Compound & Space group & Functional & Computed whole band gap of the insulating spin [eV] \\
\hline
cubic Fr$_{2}$KCdF$_{6}$ & Fm$\bar{3}$m, No. 225 & r2SCAN meta-GGA & 6.36 \\
cubic Cs$_{2}$RbNiCl$_{6}$ & Fm$\bar{3}$m, No. 225 & r2SCAN+U+rVV10 & 2.88 \\
Ba3Ta2MoO9 & P-3m1 & r2SCAN+U & 2.45 \\
triclinic Cu$_{2}$MnV$_{3}$(PO$_{4}$)$_{6}$ & P1, No. 1 & r2SCAN+U & 2.35 \\
triclinic LaAg$_{2}$CuF$_{8}$ & P$\bar{1}$, No. 2 & r2SCAN meta-GGA & 1.95 \\
triclinic La$_{4}$CuMn$_{3}$O$_{12}$ & P$\bar{1}$, No. 2 & r2SCAN+U & 3.30 \\
orthorhombic CsBeMnSe$_{3}$ & Cmcm, No. 63 & r2SCAN+rVV10 & 1.84 \\
monoclinic Cs$_{3}$CaV$_{2}$O$_{8}$ & C2/m, No. 12 & r2SCAN meta-GGA & 4.37 \\
orthorhombic NaCrPaS$_{4}$ & Imma, No. 74 & r2SCAN meta-GGA & 2.65 \\
Na4LiCe3S8 & R-3m & r2SCAN meta-GGA & 1.76 \\
orthorhombic Rb$_{2}$Np$_{2}$Se$_{5}$ & Cmce, No. 64 & r2SCAN+rVV10 & 1.34 \\
rhombohedral BaY(BO$_{3}$)$_{2}$ & R$\bar{3}$, No. 148 & r2SCAN meta-GGA & 5.93 \\
Cs3CePa3Se8 & R-3m & r2SCAN+rVV10 & 2.60 \\
rhombohedral Sr$_{2}$PdAlO$_{6}$ & R$\bar{3}$m, No. 166 & r2SCAN meta-GGA & 1.84 \\
monoclinic EuMoH$_{5}$ & P2$_{1}$/m, No. 11 & r2SCAN meta-GGA & 0.33 \\
Na2TiV2S6 & C2/m & r2SCAN meta-GGA & 1.09 \\